rock-salt calcium selenide [Fm-3m, no. 225], Te_Se, 1 in 16 / DFT-r2SCAN / substitutional energy 1.03 eV
Pt5Ga3 [Cmmm, no. 65], Si_Ga (next to 2 Ga and 10 Pt), 1 in 12 / DFT-PBEsol / substitutional energy 0.34 eV
Ga2AlSb3 [P3m1], Hg substituting for Al (site 1 of 2), 1 in 6 / rSCAN (remark: doubtful: it includes the strain energy of another functional's geometry) / substitutional energy 1.11 eV
Ta2NbC2Si [I4mm, no. 107], Hf_Nb, 1 in 5 / DFT-PBEsol (remark: doubtful: it includes the strain energy of another functional's geometry) / substitutional energy -0.38 eV
platinum (Pt) [Fm-3m, no. 225], Ag_Pt, 1 in 27 / DFT (LDA) (remark: doubtful: it includes the strain energy of another functional's geometry) / substitutional energy 0.16 eV
NbMoS2Se2 [P3m1, no. 156], W_Mo, 1 in 4 / PBE+D3(BJ) / substitutional energy 0.26 eV
rock-salt TiC [Fm-3m], Sc substituting for Ti, 1 in 16 / rev-vdW-DF2 (remark: doubtful: it includes the strain energy of another functional's geometry) / substitutional energy 1.20 eV
RuCoAl2 [Fm-3m, no. 225], Ge_Al, 1 in 16 / DFT-PBEsol (remark: doubtful) / substitutional energy 0.30 eV
AlB2-type yttrium diboride, N_B, under -1% of biaxial strain in the (0001) plane, 1 in 16 / TPSS (remark: doubtful: it includes the strain energy of another functional's geometry) / substitutional energy 0.13 eV
ordered Hf0.125Zr0.875N [C2/m, no. 12], Bi_Zr (site 2 of 4), 1 in 14 / MACE-MPA-0 (machine-learned potential) / substitutional energy 7.19 eV
Hf2Ru2AsP [P-6], Pb substituting for As (next to 6 Hf and 3 Ru), 1 in 6 / DFT (LDA) (remark: doubtful) / substitutional energy 2.93 eV
Ta2Nb2C3 [R3m, no. 160], Hf_Ta (3-fold site), 1 in 8 / DFT-r2SCAN / substitutional energy -0.37 eV
SiCO4 [P21], B substituting for C, 1 in 4 / PBEsol+D3 (remark: doubtful: it includes the strain energy of another functional's geometry) / substitutional energy -2.45 eV
chalcopyrite copper aluminum disulfide, Ga_Al, 1 in 8 / DFT-PBE / substitutional energy 0.95 eV
Li4CaCdGe2 [R-3m], In substituting for Ca, 1 in 4 / vdW-DF-cx (remark: doubtful: it includes the strain energy of another functional's geometry) / substitutional energy 0.57 eV
ordered Ga0.25Al0.75N [P-42m, no. 111], Pb_Ga, under -3% of biaxial strain in the (001) plane, 1 in 4 / PET-OMat-S (machine-learned potential) / substitutional energy 4.53 eV
Na3Ag2Cl5 [C2/m, no. 12], Mg_Na (site 1 of 2), 1 in 9 / DFT-r2SCAN (remark: doubtful: it includes the strain energy of another functional's geometry) / substitutional energy 1.86 eV
TaW2Mo2N5 [P3m1, no. 156], C_N (next to 3 Mo and 3 W), 1 in 20 / r²SCAN+D3(BJ)-ATM / substitutional energy -0.28 eV
ordered AlSe0.75S0.25 [P3m1, no. 156], Ge_Al (site 3 of 4), 1 in 16 / optB88-vdW (remark: doubtful: it includes the strain energy of another functional's geometry) / substitutional energy 2.03 eV
α-silicon nitride, C_N (site 2 of 4), 1 in 16 / SCAN (remark: doubtful: it includes the strain energy of another functional's geometry) / substitutional energy 3.52 eV
C15 Au2Bi, Ge_Bi, 1 in 8 / DFT-PBEsol / substitutional energy 0.77 eV
W2B [I4/mcm], Fe substituting for W, under -2% of biaxial strain in the (001) plane, 1 in 16 / BLYP (remark: doubtful: it includes the strain energy of another functional's geometry) / substitutional energy 0.08 eV
hafnium diselenide (HfSe2) [P-3m1, no. 164], As_Se, under -0.75% of biaxial strain in the (0001) plane, 1 in 18 / DFT (LDA) (remark: doubtful: it includes the strain energy of another functional's geometry) / substitutional energy 1.86 eV
MgZnGeO4 [Imma], Au substituting for Zn, 1 in 4 / DFT-PBEsol (remark: doubtful: it includes the strain energy of another functional's geometry) / substitutional energy 4.78 eV
ordered Ge0.375Si0.625 [P3m1, no. 156], Sb_Si (site 1 of 5), under -3% of biaxial strain in the (0001) plane, 1 in 20 / SevenNet-l3i5 (machine-learned potential) / substitutional energy 0.91 eV
thenardite (Na2SO4) [Fddd], Cl substituting for O, 1 in 16 / r²SCAN+rVV10 (remark: doubtful: it includes the strain energy of another functional's geometry) / substitutional energy 3.09 eV
ordered Sn0.2Ge0.4Si0.4 [Cm, no. 8], As_Si (site 3 of 4), 1 in 12 / PW91 (remark: doubtful: it includes the strain energy of another functional's geometry) / substitutional energy -0.01 eV
Ti2NbCN2 [P3m1, no. 156], Se_C, 1 in 4 / DFT-PBEsol (remark: doubtful: it includes the strain energy of another functional's geometry) / substitutional energy 2.81 eV
In2B2AsP3 [Pm, no. 6], Zn_In (next to 1 As and 3 P), 1 in 8 / DFT-r2SCAN (remark: doubtful: it includes the strain energy of another functional's geometry) / substitutional energy -0.67 eV
Ca2Nb2O7 [Fd-3m], Ta substituting for Nb, 1 in 8 / PET-OMat-S (machine-learned potential) / substitutional energy -1.27 eV
Hf2SSe3 [P3m1], I substituting for S, 1 in 4 / DFT (LDA) (remark: doubtful: it includes the strain energy of another functional's geometry) / substitutional energy 0.60 eV
rhombohedral indium(III) oxide, Ga_In, 1 in 12 / PET-OMat-S (machine-learned potential) / substitutional energy -0.29 eV